Computed values

transition-state theory on r2SCAN+rVV10 run on isolated In adatom at the B-type step (triangular microfacet) on Cu(111) (remark: this method missed its lab check on barriers; the prefactor is assumed, and may be tenfold off) finished: step-edge exchange rate per path for adatom descent at 25 °C = 2.4e+08 s⁻¹, step-edge exchange rate per path for adatom descent at 100 °C = 1.3e+09 s⁻¹, step-edge exchange rate per path for adatom descent at 250 °C = 8.3e+09 s⁻¹, step-edge exchange rate per path for adatom descent at 400 °C = 2.4e+10 s⁻¹